Computed values

crystal & symmetry & case & method & remark & result & experiment \\
\hline
Sc5Co4Ge & P4/mmm & - & DFT (LDA) & - & computed band gap 0.00 eV & - \\
MgCu2HfSe4 & I-4 & - & PET-OMAD-S (machine-learned potential) & - & volume 23.3 Å³ per atom & - \\
CsHgTlCl6 & P312 & uniaxial strain ∥ [11-20]: +3% & hybrid DFT (HSE06) & - & lattice constant c 7.712 Å; density 3.869 g/cm³; mean distance to the nearest neighbour 2.700 Å; shortest distance from Hg to its first shell of neighbours 2.626 Å; longest distance from Hg to its first shell of neighbours 2.796 Å; mean transverse strain -1.316 % & - \\
Co4Pd4PtRu4 & I4/m & - & PET-OMat-S (machine-learned potential) & - & shear modulus (Hill average) 92.87 GPa; Young's modulus (Hill average) 238.8 GPa; elastic constant C11 275.2 GPa; elastic constant C12 129.2 GPa; elastic constant C13 149.1 GPa; elastic constant C33 265.2 GPa & - \\
NaTiSe4 & P21/c & ε_biax = +3% in the (010) plane, all other strains zero & DFT (PBEsol) & - & lowest optical phonon at the zone centre (negative if imaginary) 27.91 cm⁻¹ & - \\
Au3Cu & Pmmn & ε_biax = -1.6% in the (001) plane & hybrid DFT (HSE06) & - & computed band gap 0.00 eV & unstrained Au3Cu (ordered L1_2, Pm-3m): band gap 0 eV (metallic, no gap) \\
Ta3NbW2Ag2 & Pmm2 & under 3 GPa & SOGGA & - & volume 16.6 Å³ per atom & - \\
Na2MoF6 & P-31m & - & DFT (LDA) & doubtful: it includes the strain energy of another functional's geometry & energy of formation -3.00 eV per atom & - \\
GaNCl & C2/m & - & optB86b-vdW & - & computed band gap 2.91 eV & - \\
CaP2GeO6 & R-3 & - & DFT (r2SCAN) & doubtful: the cell's symmetry or starting geometry may have kept it from a lower structure & density 3.282 g/cm³; mean distance to the nearest neighbour 1.715 Å; lattice constant a 5.310 Å; lattice constant c 16.82 Å; mean distance from the P site to its 3 nearest neighbours 1.546 Å & - \\
ZnBr2 & - & sheet & vdW-DF-C09 & - & computed band gap 3.61 eV & - \\
Cr6InSi & Pm-3 & - & DFT (PBEsol) & - & energy of formation 0.02 eV per atom & - \\
LiZrCoSi & F-43m & - & DFT (r2SCAN) & without LO-TO splitting & top optical phonon 484 cm⁻¹ & - \\
L12 Fe3Ga & - & uniaxial strain ∥ [111]: +1.5% & PBEsol+SOC & - & net moment 1.72 μB per atom & - \\
In5GaAlP7 & R3m & ε_biax = +2.4% in the (0001) plane, all other strains zero & DFT (r2SCAN) & - & mean electron mass 0.10 electron masses & - \\
C6H2F4O2 & P21/c & under 2 GPa & r2SCAN+D3(BJ) & doubtful & hole mass (harmonic mean over directions) 6.097 m_e & - \\